optB88-vdW//r²SCAN+rVV10 run on TiN(100) (clean surface), inhibitor layer of trichloro(propyl)silane (bound by Si(nPr)Cl3 → SiC3H7Cl2* + Cl*), 1.78 nm² cell (remark: r2SCAN+rVV10 missed its lab check on layers' densities and losses; its electronic state is in doubt) finished: saturation coverage θ_sat (filled until no sites remain or further molecules gain over 0.7 eV less than the first) = 1.7 molecules per nm²